| formula | space group | theory | shear modulus [GPa] | Young's modulus [GPa] |
|---|---|---|---|---|
| tetragonal Fe7Co8Te2 | No. 99 | r²SCAN | 70 | 175 |
| monoclinic Sb2O3 | No. 14 | r²SCAN | 16 | 37 |
| hexagonal PrPtSb | No. 186 | r²SCAN | 39 | 103 |
| hexagonal HfZrN2 | No. 194 | r²SCAN | 175 | 431 |